First-principles data

| Formula | Symmetry | Method | Result |
|---|---|---|---|
| Ti5TaC5 | C2/m | DFT-r2SCAN | absorptive part of the interband relative permittivity at 3 eV 14; absorptive part of the interband relative permittivity at 5 eV 10 |
| RbCoScS$_{3}$ | #11 | DFT-r2SCAN | formation energy -1.49 eV/atom |